Simulation summary

nickel [Fm-3m], kink in a close-packed, triangular-microfaceted step of type B bounding the (111) terrace, unreconstructed kinked (13 15 7) surface with 7.1 Å terraces and a kink every 8.6 Å, mean over Ni sites with CN = 9 (r_cut = 2.94 Å) | PBEsol | outward displacement from the bulk site (normal to the vicinal surface) -0.02 Å | mean change in its bond lengths from the bulk -0.7 % | centre of its occupied d states (relative to the Fermi level) -1.84 eV | atomic magnetic moment 0.69 μB